Calculated properties

compound	space group	system	functional	remark	result
NbW4Mo	Cmm2, #35	(010)-oriented surface, film thickness 13.4 Å	r2SCAN	-	D(E) averaged from about 0.2 eV below to about 0.2 eV above E_F 0.595 states/eV per atom
HfIr6Ga5	Immm	neutral H interstitial, 24-atom cell, from the pure elements	PBEsol	-	E_f 0.66 eV
MgSc6Cu5	Cmmm, #65	neutral missing Cu atom (VCu) (site 3 of 3), vs. pure elements, 36 atoms/cell	r2SCAN+D3(BJ)	-	E_f 1.20 eV
InGa6P5As2	R3m	neutral Ga vacancy (site 3 of 6), 42-atom cell	r2SCAN+D3(BJ)-ATM	doubtful: the moment doesn't fit the electron count, so bands are partly filled on this k-mesh	total magnetization of the cell 0.867 μ_B; maximum atom-resolved spin moment 0.065 μ_B
Ca3Mn2O7	Cmc2_1, #36	Cr substitutional on Mn (CrMn), site fraction 1/8	HSE06	not the ground state	theoretical gap between the highest occupied and lowest unoccupied levels 1.746 eV; total magnetization of the cell 23 μ_B; maximum atom-resolved spin moment 2.694 μ_B
Ca2In3	Fdd2, #43	(100)-oriented surface, film thickness 10.8 Å	HSE06	-	theoretical VBM–CBM gap 0.00 eV
Sr2MgPd3Ge4	P-4m2	neutral Ge vacancy (site 1 of 3), 30-atom cell	BEEF-vdW	-	D(E) averaged from about 0.4 eV below to about 0.4 eV above E_F 0.506 states/eV per atom
Y3RhIn2Al3	P31m, #157	Fe substitutional on Al (FeAl), site fraction 1/9	r2SCAN	-	ΔE_sub 1.68 eV